Simulation summary

* MgZn2Cd3O6 (space group Cm): r2SCAN meta-GGA (remark: doubtful: it includes the strain energy of another functional's geometry) energy of mixing from MgZn5O6 and MgCd5O6 in the Cm structure 15.00 meV/atom
* MgZn3Cd2O6 (space group Cm): r2SCAN meta-GGA (remark: doubtful: it includes the strain energy of another functional's geometry) energy of mixing from MgZn5O6 and MgCd5O6 in the Cm structure 10.06 meV/atom